Simulation summary

AlN (P6$_{3}$mc), I$_{2}$ stacking fault on (0001), normal strain of −3% across the plane (negative = compressive), σ$_{⊥}$ held at the resulting value and its work included
functional: LDA on r2SCAN geometries
remark: not checked against measurements
fault energy per unit area: 310 mJ/m²